Task: estimate the r2SCAN ΔSCF on r2SCAN+rVV10 geometries result for a surface Ru atom (bonded to H, 6 Al and 4 Ru, and to C of the adsorbate; 0.1 Å above the adsorbate-free surface's top heavy atom; one of 2 alike) beside reacted InMe3 (split into CH3In (on Al and Ru) and 2 × CH3 (on Al and Ru)) on clean RuAl(110) (coverage 1.00 per nm²) (remark: its lab check passed, but had no case like this; other products may be lower).
Answer: core-level Ru 3d5/2 binding-energy shift (relative to the substrate's own line) 0.12 eV, initial-state part of the Ru 3d5/2 shift (relative to the substrate's own line) 0.22 eV and final-state (screening) part of the Ru 3d5/2 shift (relative to the substrate's own line) -0.10 eV